Simulation summary

According to r2SCAN+rVV10, Cs₃CeU₂S₆ (C2/m, monoclinic) has a largest sphere-integrated spin magnetisation of 2.56 Bohr magnetons.

According to r2SCAN+U+rVV10, AgCoCl4 (P2/c) has an enthalpy of formation of -0.76 eV/atom.